Simulation summary

* MgHg2Zn2Te5 (space group #160), R3m chemical order, 36% hetero-pairs: DFT (PBEsol) total energy minus that of the R3m configuration in which 43% of pairs are unlike 0.111 meV per atom